crystal  space group  theory  interband ε2 (3 eV)  interband ε2 (5 eV)
Ti₄ZnSnN₂  P6̄m2  r²SCAN  12  12